Computed values

## a-InGaZnO4 (cooling rate 3 K/ps), O atom (neighbours Ga at 2.03 Å (which has 4 O), In at 2.15 Å (6 O), In at 2.29 Å (5 O), In at 2.37 Å (6 O); 2.38 Å from the defect) at an O vacancy (charge +1; the missing O was bonded to 1 In, 1 Ga and 1 Zn; nearest metals Ga at 1.6 Å, Zn at 1.8 Å, In at 2.0 Å, Zn at 3.4 Å and In at 3.4 Å)
LAK on r2SCAN geometries results
remark: a learned potential made the glass; this form is never the stable one in HSE06
s-projected atomic spin population (PAW sphere): 0.014 electrons
p spin population ρ_p inside the atom's PAW sphere: 0.104 electrons